First-principles data

4H-silicon carbide (space group P6$_{3}$mc), S on the C site complexed with an interstitial N atom, C(h) site, total magnetization 0 μ_B (q = +1) and 1 μ_B (q = 0), metastable structure at q = 0; r2SCAN + one-dimensional multiphonon theory with HSE06 coupling (remark: one charge is never the lowest (negative U); from an extrapolated curve; near or past the s-wave limit, so it only shows fast capture; such values missed their lab check badly, and real capture can be far faster); direct MPE electron capture cross section at 300 K (initial charge +1): 1.6e-13 cm²
gallium arsenide, Si on the As site complexed with an As monovacancy, spin state with total moment 1 μB for defect charge +1 and 0 μB for defect charge 0; HISS + one-dimensional multiphonon theory with HSE06 coupling (remark: one charge is never the lowest (negative U); one vibration describes it poorly; such values missed their lab check badly, and real capture can be far faster); σ$_{p}$ (direct multiphonon, 300 K, q = 0): 4.3e-16 cm²
IGZO (space group P2/m), W on the In site complexed with interstitial O, cations ordered, In site, first shell of 6 O with mean distance 2.19 Å, m$_{tot}$ = 0 μB at q = +3 and 1 μB at q = +2, metastable (not lowest-energy) state at q = +2; HSE06 + one-dimensional multiphonon theory (remark: one charge is never the lowest (negative U); such values missed their lab check badly, and real capture can be far faster); direct MPE electron capture cross section at 300 K (initial charge +3): 1e-13 cm²; direct MPE electron capture cross section at 150 K (initial charge +3): 2.4e-13 cm²; direct MPE electron capture cross section at 450 K (initial charge +3): 6.1e-14 cm²; electron capture coefficient C$_{n}$ at 300 K by direct multiphonon capture, initial charge state +3: 2.4e-06 cm³/s; local Arrhenius activation energy of the electron-capture cross-section σ$_{n}$ at about 300 K, trap charge +3 before capture: -0.03 eV